{"compound": "NH3 adsorbed on hydroxylated α-Al2O3(1-102), with 4.1 terminal OH and 4.1 bridging OH per nm²", "system": "adsorbed as the whole molecule, 0.82 per square nanometre", "method": "r2SCAN+rVV10", "shortest bond from adsorbate N to surface Al [Å]": 1.97, "shortest N-H···O hydrogen bond length, from adsorbate H to acceptor O [Å]": 1.82, "maximum adsorption-induced N–H bond length change [Å]": 0.015}
{"compound": "N on O's site in amorphous InGaZnO4", "system": "at an O site originally bonded to Ga at 1.82 Å, In at 2.10 Å, In at 2.11 Å", "method": "DD-PBE0", "remark": "a learned potential made the glass; not checked against measurements, and a related check on crystals missed; a single hole may be bound too weakly; one site in one model", "(1+/0) thermodynamic transition level below the conduction band edge [eV]": 1.79, "(0/1-) thermodynamic transition level below the conduction band edge [eV]": 0.56, "(1+/0) thermodynamic transition level above the valence band edge [eV]": 1.51, "(0/1-) thermodynamic transition level above the valence band edge [eV]": 2.74}
{"compound": "bare (111) face of copper", "system": "reaction RuCp2 → Ru(C5H5)* + C5H5* (RuCp2 = bis(cyclopentadienyl)ruthenium), surface cell area 0.88 nm²", "method": "RPBE//r2SCAN+rVV10", "remark": "not checked against measurements", "E(adsorbed products) − E(separated reactants) [eV]": 1.84}
{"compound": "reaction MoCp(CO)2(NO)(g) + 5 O2(g) → Mo(s) + 6 CO2(g) + CO(g) + 5/2 H2(g) + 1/2 N2(g)", "method": "r2SCAN+rVV10//rev-vdW-DF2", "remark": "this method missed its lab check, putting depositions too far uphill", "electronic energy change of the reaction, ΔE [eV]": -20.27, "free energy of reaction, ΔGr, at 200 °C and a partial pressure of 1 bar for each gas [eV]": -22.87, "free energy of reaction, ΔGr, at 300 °C and a partial pressure of 1 bar for each gas [eV]": -23.33, "free energy of reaction, ΔGr, at 400 °C and a partial pressure of 1 bar for each gas [eV]": -23.80}
{"compound": "CH2CO* + O* → CHCO* + OH* step on the (111) surface of Pt", "method": "rev-vdW-DF2", "remark": "not checked against measurements", "energy of reaction with all species adsorbed separately [eV]": -0.03}
{"compound": "hexagonal GaN", "system": "B-O pair (BGa–ON), global-minimum configuration found for each charge state", "method": "HSE06 hybrid DFT", "remark": "not checked against measurements", "min eig(Pij), elastic dipole tensor, q = +1, EF − E_VBM = 0 (positive for expansion) [eV]": -17.3, "elastic dipole P_mid (intermediate eigenvalue, positive for outward expansion of the crystal), charge +1, EF = VBM [eV]": -13.6, "maximum eigenvalue of the elastic dipole tensor Pij for q = +1 and EF = E_VBM (positive = expansive) [eV]": -0.3}
{"compound": "bare (110) face of tungsten", "system": "reaction Zr(NMe2)4 → Zr(NMe2)3* + NMe2* (Zr(NMe2)4 = tetrakis(dimethylamido)zirconium), 10 Pa gas pressure, 1.13 nm² cell", "method": "transition-state theory on r2SCAN+rVV10", "remark": "this method missed its lab check on sticking probabilities; a higher saddle may lie on the way; crowded by its periodic images; with estimated vibrations", "log10 of the first-order pre-exponential factor for reaction of the adsorbed species in s⁻¹ at 250 °C": 13.6, "log10(k/s⁻¹) from the adsorbed state at 250 °C": 9.2}
{"compound": "the reaction SiCl(CH3)3* → SiCl(CH3)2* + CH3* on Ru(0001)", "method": "harmonic transition-state theory on r2SCAN+rVV10//rev-vdW-DF2", "remark": "the same calculation in rev-vdW-DF2 missed its lab check on barriers; only an estimate, as no saddle converged; further bonds break past the saddle", "base-10 logarithm of the forward reaction rate constant in s⁻¹ at 200 °C": 3.4, "base-10 logarithm of the forward reaction rate constant in s⁻¹ at 300 °C": 4.7, "base-10 logarithm of the forward reaction rate constant in s⁻¹ at 400 °C": 5.6, "log10 of the backward rate constant in site⁻¹ s⁻¹ at 300 °C and unit coverages": -5.7, "log10 of the reactive sticking probability at 300 °C": -3.9}
{"compound": "unsupported 6-cation-layer ZrO2 (001) slab cleaved from the monoclinic P21/c phase", "system": "H2O adsorbed on both faces, 4 per 27 Å² on each", "method": "r2SCAN on r2SCAN+rVV10 geometries", "remark": "not checked against measurements", "energy measured from the monoclinic (P21/c) bulk and a reservoir of free H2O at 0 K [meV per cation]": -263.8}
{"compound": "pristine m-HfO2(001)", "system": "ordered monolayer of the thiol C10H5F17S (R-SH → RS* + H*, R = 1H,1H,2H,2H-perfluorodecyl, H* on a surface anion), 3.79 molecules/nm², 1 per cell", "method": "rev-vdW-DF2", "remark": "this kind of calculation missed its lab check", "molecular layer thickness, taken as the vertical distance from the uncoated surface's top atom to the layer's top atom, H not counted [Å]": 13.8}
{"compound": "α-cristobalite SiO2(101) surface with 4.9 single silanol groups per nm²", "system": "C atom (in C9H17N2O3Zr; bonded to 2 H, N and O) of the adsorbed product of the step O-Zr(C5H5)(NMe2)2* + O3 → O-Zr(C5H5)(NMe2)(NMeCH2-OOOH)* (earlier: ZrCp(NMe2)3 binds at O-H and loses NMe2 as HNMe2), adsorbate coverage of 0.61 per nm²", "method": "PBEsol ΔSCF on r2SCAN+rVV10 geometries", "remark": "its lab check passed, but had no case like this; the product may have lower forms", "binding energy Eb of the carbon 1s level with respect to the vacuum level of the surface without adsorbates (calibrated to one measured line) [eV]": 292.53}
{"compound": "adsorbed Ta(CH3)3Cl2 + adsorbed H → adsorbed Ta(CH3)2Cl2 + adsorbed CH4 on Al-terminated Al3Ta(110)", "method": "r2SCAN+rVV10//rev-vdW-DF2", "remark": "the same calculation in rev-vdW-DF2 missed its lab check; an adsorbed state has a lower form, perhaps behind a barrier; a lower minimum lies just before the saddle", "activation energy relative to the separately adsorbed reactants [eV]": 0.12}
{"compound": "AlN", "space_group": "P63mc", "system": "periodically ordered alloy containing 1 Si_Al per 8 Al lattice sites, hexagonal wurtzite, P3m1-symmetric Al7SiN8 cell with no net charge, shear deformation in the (10-10)[-12-10] system, otherwise stress-free", "method": "r2SCAN meta-GGA", "strain along the plane normal under 21% shear [%]": 3.4, "strain along the plane normal under 24.5% shear [%]": 4.1, "strain along the plane normal under 28% shear [%]": 4.6}
{"compound": "silicon nitride wet-etch step in which H2O cleaves the Si-N bond of the model cluster Si(NH2)(OH)2-NH2 in aqueous solution", "system": "3 additional explicit water molecules, pure water, associative mechanism", "method": "DLPNO-CCSD(T)/CBS//B3LYP-D4 plus ωB97M-V/SMD solvation", "remark": "this method missed its lab check", "Gibbs free energy of association of the separated reactants into the reactant complex at 25 °C [kJ/mol]": 10.5, "G(TS1) − G(separated reactants) for Si–O formation at 25 °C [kJ/mol]": 59.4, "Gibbs free energy of the first intermediate (adduct) relative to the separated reactants at 25 °C [kJ/mol]": 57.3, "free energy of the hydrogen-transfer transition state TS2 with respect to the isolated reactants at 25 °C [kJ/mol]": 65.1, "Gibbs free energy of the second intermediate (adduct) relative to the separated reactants at 25 °C [kJ/mol]": 63.6, "relative Gibbs energy of intermediate 3 (adduct, 25 °C, separated reactants = 0) [kJ/mol]": -5.3}
{"compound": "loss of one F atom from adsorbed AlHF to the Al/Ni-terminated NiAl(110) surface, leaving AlH* and F*", "method": "r2SCAN+rVV10//rev-vdW-DF2", "remark": "this method puts whole depositions too far uphill", "energy of reaction with all species adsorbed separately [eV]": 0.99}
{"compound": "IrSi", "space_group": "Pnma", "system": "substrate-free layer, 0.42 nm thick, parallel to the (101) plane, 6 atomic layers, Ir termination top and bottom, bulk-truncated d12(Ir–Si) = 0.21 Å", "method": "PBEsol on rescaled r2SCAN geometries", "remark": "partly reconstructed from the ideal cut", "density of states at the Fermi level [states/(eV atom)]": 0.472}